formula	system	functional	largest lasting moment of a d shell in the paramagnet [μB]	largest instantaneous moment of a d shell [μB]
NiAs-type IrSn	manganese on the iridium site, 5.56% Mn	PBEsol+DMFT	3.591	3.721